First-principles data

DFT (PBEsol) run on CaMg2PBi (P3m1), (11-20) surface, 4.5 Å film finished: ionization energy = 4.42 eV
r²SCAN+rVV10 run on Pb2RuBiO6 (P2_1/c, #14) (remark: not the ground state; doubtful: it includes the strain energy of another functional's geometry) finished: formation energy = -1.23 eV/atom